Computed values

With r2SCAN+rVV10, we obtain for Ga₂Te₃ (I4₁md, tetragonal) an energy above the convex hull of 32 meV per atom, a cohesive energy of 3.06 eV per atom, a D_calc of 5.01 g cm⁻³ and a ΔE_f with SOC of -0.343 eV per atom. When Ga2Te3 (F-43m) is measured, the cohesive energy is 3.04 eV per atom (heats of formation). When Ga2Te3 (zinc blende, F-43m) is measured, the density is 5.57 g/cm³. When Ga2Te3 (α, F-43m) is measured, the formation enthalpy is -239 kJ/mol, or -0.495 eV/atom.

Calculations on holes in CaP2 (P21/c) with r2SCAN + SOC (remark: The undoped crystal's own electrons and holes change the coefficient by 10 μV/K or more up to 10¹⁸ per cm³ at 900 K, and the second set's often at heavier doping and lower temperature too. Those values hang on the gap, and on giving electrons and holes the same relaxation time. r2SCAN usually makes a gap too narrow. HSE06 gives these bands a gap of 1.52 eV) yield a 900 K Seebeck coefficient when doped to 1e+18 carriers per cubic centimeter of 573 μV/K, a 900 K Seebeck coefficient when doped to 1e+19 carriers per cubic centimeter of 435 μV/K, a 900 K Seebeck coefficient when doped to 1e+20 carriers per cubic centimeter of 245 μV/K and a 900 K Seebeck coefficient when doped to 1e+21 carriers per cubic centimeter of 103 μV/K.

Calculations on Ga₄BaSb₂O₁₂ (I4/m, tetragonal) (T = 300 K) with r2SCAN meta-GGA yield a κ_ph of 5.6 W/m-K, a lattice thermal conductivity κ_pure of isotopically pure material of 5.6 W/m-K, a κ_L at 100 nm grain size of 3.8 W/m-K, a lattice thermal diffusivity (D_lat) of 2.2 mm²/s, an isochoric heat capacity per unit volume of 2.55 MJ/(m³ K) and a heat-capacity-weighted anharmonic phonon linewidth as a percentage of frequency of 1.6.

Calculations on Cs₂CdSe₂O₆ (R3̄m, rhombohedral) (T = 300 K) with r2SCAN meta-GGA yield a κ_ph of 1.3 W/m-K, a lattice thermal conductivity κ_pure of isotopically pure material of 1.3 W/m-K, a κ_L at 100 nm grain size of 1.1 W/m-K, a lattice thermal diffusivity (D_lat) of 0.71 mm²/s, an isochoric heat capacity per unit volume of 1.81 MJ/(m³ K) and a heat-capacity-weighted anharmonic phonon linewidth as a percentage of frequency of 4.7.

With HSE06 + SOC, we obtain for Bi₂CaSr₂ (P3̄m1, trigonal) an intrinsic electron or hole concentration at room temperature of 3.4e+15 per cm³, an intrinsic electron or hole concentration at 600 K of 3e+17 per cm³ and an intrinsic electron or hole concentration at 900 K of 2e+18 per cm³.

Calculations on p-type carriers in SnGaCa (P6₃/mmc, hexagonal) with HSE06 + SOC yield a 300 K Seebeck coefficient when doped to 1e+18 carriers per cubic centimeter of -12 μV/K, a 300 K Seebeck coefficient when doped to 1e+19 carriers per cubic centimeter of -12 μV/K, a 300 K Seebeck coefficient when doped to 1e+20 carriers per cubic centimeter of -7 μV/K and a 300 K Seebeck coefficient when doped to 1e+21 carriers per cubic centimeter of 9 μV/K.

With HSE06 + SOC, we obtain for p-type carriers in Sr₂NH (R3̄m, rhombohedral) (remark: The holes are so heavy that they may hop rather than move in bands, which the calculation assumes) a 600 K Seebeck coefficient when doped to 1e+18 carriers per cubic centimeter of 954 μV/K, a 600 K Seebeck coefficient when doped to 1e+19 carriers per cubic centimeter of 756 μV/K, a 600 K Seebeck coefficient when doped to 1e+20 carriers per cubic centimeter of 558 μV/K and a 600 K Seebeck coefficient when doped to 1e+21 carriers per cubic centimeter of 360 μV/K.

With r2SCAN meta-GGA, we obtain for AlZn₂AgSe₄ (I4̄2m, tetragonal) a highest polar LO phonon frequency of 384 cm-1.